| crystal | space group | method | result |
|---|---|---|---|
| antiperovskite Yb₃PbO | - | r2SCAN | interband ε2 (3 eV) 11; interband ε2 (5 eV) 6.9 |
| Cu3 Fe1 | P-6m2, hexagonal | r2SCAN | interband ε2 (0.5 eV) 53; interband ε2 (0.75 eV) 34; interband ε2 (1 eV) 28; interband ε2 (1.25 eV) 18; interband ε2 (1.5 eV) 15; interband ε2 (2 eV) 15 |
| Al4 Rh1 Y1 | Cmcm, orthorhombic | r2SCAN | interband ε2 (3 eV) 14; interband ε2 (5 eV) 7.8 |
| La3CoIn | Pm-3m | r2SCAN | interband ε2 (0.5 eV) 48; interband ε2 (0.75 eV) 61; interband ε2 (1 eV) 26; interband ε2 (1.25 eV) 22; interband ε2 (1.5 eV) 20; interband ε2 (2 eV) 17 |
| Sc1 Zn1 Zr2 | Cm, monoclinic | r2SCAN | interband ε2 (3 eV) 15; interband ε2 (5 eV) 6.7 |
| Ga4 Pt1 Sr1 | Cmcm, orthorhombic | r2SCAN | interband ε2 (3 eV) 10; interband ε2 (5 eV) 5.9 |
| Ag1 Ba1 Mg2 Zn1 | I4mm, tetragonal | r2SCAN | interband ε2 (0.5 eV) 75; interband ε2 (0.75 eV) 52; interband ε2 (1 eV) 32; interband ε2 (1.25 eV) 23; interband ε2 (1.5 eV) 16; interband ε2 (2 eV) 13 |
| Al1 Mg2 Zn1 | Pmmm, orthorhombic | r2SCAN | interband ε2 (3 eV) 7.0; interband ε2 (5 eV) 1.3 |
| Co4 Mn1 Zn2 | Cmmm, orthorhombic | r2SCAN | interband ε2 (3 eV) 15; interband ε2 (5 eV) 7.0 |
| Ag3O | P-31m | r2SCAN | interband ε2 (0.5 eV) 3.3; interband ε2 (0.75 eV) 4.3; interband ε2 (1 eV) 8.7; interband ε2 (1.25 eV) 12; interband ε2 (1.5 eV) 13; interband ε2 (2 eV) 11 |
| C1 Co1 Si1 Th1 | P4/nmm, tetragonal | r2SCAN | interband ε2 (3 eV) 9.6; interband ε2 (5 eV) 7.6 |
| Hf1 Si1 Ti2 | Cmcm, orthorhombic | r2SCAN | interband ε2 (3 eV) 14; interband ε2 (5 eV) 7.6 |
| Cu2 S4 Sb1 Zn1 | I-42m, tetragonal | r2SCAN | interband ε2 (0.5 eV) 2.8; interband ε2 (0.75 eV) 4.7; interband ε2 (1 eV) 4.9; interband ε2 (1.25 eV) 3.2; interband ε2 (1.5 eV) 4.6; interband ε2 (2 eV) 3.7 |
| In4 Sr3 | Immm, orthorhombic | r2SCAN | interband ε2 (0.5 eV) 15; interband ε2 (0.75 eV) 15; interband ε2 (1 eV) 14; interband ε2 (1.25 eV) 19; interband ε2 (1.5 eV) 21; interband ε2 (2 eV) 19 |
| Co1 P1 | Pnma, orthorhombic | r2SCAN | interband ε2 (3 eV) 11; interband ε2 (5 eV) 14 |
| Mo2Ga | I4/mmm | r2SCAN | interband ε2 (3 eV) 26; interband ε2 (5 eV) 15 |
| Cu2 La1 Ni2 | I4/mmm, tetragonal | r2SCAN | interband ε2 (0.5 eV) 53; interband ε2 (0.75 eV) 39; interband ε2 (1 eV) 30; interband ε2 (1.25 eV) 29; interband ε2 (1.5 eV) 26; interband ε2 (2 eV) 22 |
| Ni3Ge2S2 | R-3m | r2SCAN | interband ε2 (3 eV) 15; interband ε2 (5 eV) 8.3 |
| As1 Ga2 Pt8 | P4/mmm, tetragonal | r2SCAN | interband ε2 (0.5 eV) 22; interband ε2 (0.75 eV) 18; interband ε2 (1 eV) 22; interband ε2 (1.25 eV) 41; interband ε2 (1.5 eV) 48; interband ε2 (2 eV) 44 |
| Ag1 F6 Ra1 | R-3m, rhombohedral | r2SCAN | interband ε2 (0.5 eV) 0.05; interband ε2 (0.75 eV) 0.00; interband ε2 (1 eV) 0.00; interband ε2 (1.25 eV) 0.00; interband ε2 (1.5 eV) 0.03; interband ε2 (2 eV) 0.37 |
| Ni2 Sc2 Zn1 | C2/c, monoclinic | r2SCAN | interband ε2 (3 eV) 13; interband ε2 (5 eV) 7.5 |
| La4Rh3Pd | Pmm2 | r2SCAN | interband ε2 (3 eV) 15; interband ε2 (5 eV) 8.1 |
| Ag1 Au1 Ba1 Bi2 | P2₁/m, monoclinic | r²SCAN+rVV10 | interband ε2 (0.5 eV) 42; interband ε2 (0.75 eV) 26; interband ε2 (1 eV) 19; interband ε2 (1.25 eV) 17; interband ε2 (1.5 eV) 17; interband ε2 (2 eV) 15 |
| In2 N1 O1 Zr6 | I4/mmm, tetragonal | r2SCAN | interband ε2 (0.5 eV) 72; interband ε2 (0.75 eV) 42; interband ε2 (1 eV) 34; interband ε2 (1.25 eV) 22; interband ε2 (1.5 eV) 17; interband ε2 (2 eV) 20 |
| C2 Ta3 | R-3c, rhombohedral | r2SCAN | interband ε2 (0.5 eV) 24; interband ε2 (0.75 eV) 19; interband ε2 (1 eV) 25; interband ε2 (1.25 eV) 31; interband ε2 (1.5 eV) 29; interband ε2 (2 eV) 22 |
| Ge2 Ni3 Y2 | C2/m, monoclinic | r2SCAN | interband ε2 (3 eV) 11; interband ε2 (5 eV) 7.7 |
| As3 Cu1 Zr2 | P-4m2, tetragonal | r2SCAN | interband ε2 (3 eV) 13; interband ε2 (5 eV) 13 |
| Sc8 Y1 | I4/mmm, tetragonal | r2SCAN | interband ε2 (0.5 eV) 34; interband ε2 (0.75 eV) 32; interband ε2 (1 eV) 27; interband ε2 (1.25 eV) 25; interband ε2 (1.5 eV) 18; interband ε2 (2 eV) 11 |
| Rh5 Si3 | Pbam, orthorhombic | r2SCAN | interband ε2 (3 eV) 14; interband ε2 (5 eV) 8.3 |
| As2 Au1 Sc1 | P4/nmm, tetragonal | r2SCAN | interband ε2 (3 eV) 18; interband ε2 (5 eV) 7.8 |
| Hf2Pt9Ga | P4/mmm | r2SCAN | interband ε2 (3 eV) 24; interband ε2 (5 eV) 11 |
| Pd2 Si2 Sr1 | P4/nmm, tetragonal | r2SCAN | interband ε2 (0.5 eV) 45; interband ε2 (0.75 eV) 56; interband ε2 (1 eV) 37; interband ε2 (1.25 eV) 26; interband ε2 (1.5 eV) 20; interband ε2 (2 eV) 9.2 |